Within r2SCAN (on a learned potential's structures, which DFT didn't relax again where its forces were small, with any size correction from that potential's own relaxations), Ca6MnN5 (space group P63/mcm) is found to have a migration barrier for Ca by vacancies along the easiest path of 0.88 eV.
Within r2SCAN+U (on a learned potential's structures, which DFT didn't relax again where its forces were small, with any size correction from that potential's own relaxations), Ca$_2$SrN$_2$ (space group Ibca) (ion: Ca, by: vacancy, directions: 1) is found to have a migration barrier for Ca by vacancies along the easiest path of 0.90 eV.